Calculated properties

Cu4OS [P-43m], (110) surface, 9.6 Å film
functional: HSE06
remark: doubtful: the step to a band edge, which was taken from another method's bands, may not hold here
electron affinity: 5.20 eV

4H diamond (C) [P63/mmc], (0001) surface, 16.5 Å film, hydrogen-capped
functional: r2SCAN
surface energy relative to the bulk and H2 molecules: -1.014 J/m²

Mg$_{3}$S$_{2}$Te [P31m]
functional: PBE+D3(BJ)
electron effective mass: 0.24 electron masses

3C-GaP(110) slab, 7.8 Å thick
functional: HSE06@PBE
calculated band gap: 1.96 eV
measured: bulk GaP (zinc blende, F-43m): band gap = 2.26 eV (indirect)

GaAlS3 [R-3]
functional: PBEsol
lattice constant a: 6.073 Å
lattice constant c: 16.44 Å

ZrTiO$_{4}$ [Pmc2$_{1}$], neutral vacancy on the Ti sublattice (V$_\text{Ti}$), simulation box of 24 atoms
functional: PBEsol
remark: doubtful
net spin moment of the cell: 2 μB
largest spin moment on one atom: 0.603 μB

HfNiGeSi [Pmn2$_{1}$]
functional: MACE-MPA-0 (machine-learned potential)
volume: 15.4 Å³ per atom

rocksalt LiCl(110) slab [Fm$\bar{3}$m], 3.6 Å thick
functional: PBE
remark: doubtful: it includes the strain energy of another functional's geometry
surface energy: 0.21 J/m²

ZnS [R3m], As on the S site (As$_\text{S}$), -1% (111) epitaxial strain, dopant fraction 1/16
functional: PBEsol
lattice constant a: 3.748 Å
lattice constant c: 9.392 Å
mean distance from the doped site to its 4 nearest neighbours: 2.360 Å
change in volume per atom: 0.587 %

rocksalt TiN(001) slab, 8.3 Å thick
functional: PBE
surface energy: 1.35 J/m²

GeSiO4 [Cmmm], (010) surface, 12.2 Å film
functional: HSE03
electron affinity: 4.94 eV

Zn$_{3}$SeTe$_{2}$ [P3m1]
functional: PET-MAD-S 1.6 (machine-learned potential)
bulk modulus: 50 GPa

As$_{2}$Te$_{3}$ [C2/m], Ge on the As site (Ge$_\text{As}$) (next to 6 Te), 1/12 substitution
functional: PBE+D3(BJ)
lattice constant a: 14.17 Å
lattice constant b: 4.008 Å
lattice constant c: 9.734 Å
mean distance from the doped site to its 6 nearest neighbours: 2.886 Å
change in volume per atom: -0.499 %

TaNbC$_{2}$ [P$\bar{6}$m2], Bi on the Ta site (Bi$_\text{Ta}$), 1/8 substitution
functional: PBEsol
density of states within about 0.4 eV of the Fermi level: 0.326 states/eV per atom

Hf$_{2}$TaS$_{5}$Se [Cm], ultrathin sheet, 2L
functional: r2SCAN
remark: doubtful
work function: 5.16 eV

PdPtTe2Se2 [P3m1]
functional: PBEsol
density of states within about 0.4 eV of the Fermi level: 0.394 states/eV per atom

Lu3ScS4 [Pm-3m]
functional: PBE
density: 7.569 g/cm³
mean distance to the nearest neighbour: 2.675 Å
lattice constant a: 5.350 Å
mean distance from Sc to its 6 nearest neighbours: 2.675 Å
mean distance from Lu to its 6 nearest neighbours: 2.675 Å

Ga$_{8}$TeSe$_{3}$S$_{4}$, ultrathin sheet
functional: LDA
remark: doubtful: the cell and its end members may not have kept one structure
energy of mixing from Ga2SeS and Ga2TeS as such sheets: -0.551 meV/atom

ScAlO$_{3}$ [R3c], Pb on the Al site (Pb$_\text{Al}$), Pb doping level: 25%
functional: PBE
lattice constant a: 5.246 Å
lattice constant c: 14.13 Å
mean distance from the doped site to its 6 nearest neighbours: 2.356 Å
change in volume per atom: 11.67 %

NbTiS$_{4}$ [P$\bar{6}$m2], neutral vacancy on the S sublattice (V$_\text{S}$) (next to 3 Ti), simulation box of 24 atoms
functional: PBE+D3(BJ)
density of states within about 0.4 eV of the Fermi level: 0.533 states/eV per atom

MgCd$_{4}$ZnS$_{6}$ [P3m1], Ag on the Cd site (Ag$_\text{Cd}$) (site 3 of 4), 1/16 substitution
functional: PBEsol
substitution energy: 1.91 eV

VFeSb [F-43m]
functional: r2SCAN
bulk modulus: 175 GPa

AlIr(11$\bar{2}$0) slab [R$\bar{3}$m], 8.4 Å thick
functional: PET-MAD-S 1.6 (machine-learned potential)
surface energy: 2.32 J/m²

GaAl$_{3}$As$_{4}$ [P2/m], neutral Al-on-As antisite defect (Al$_\text{As}$) (next to 5 Al and 1 Ga), simulation box of 32 atoms
functional: PBE
mean outward shift of the defect site's first shell of neighbours: 0.144 Å
largest shift of a host atom: 0.324 Å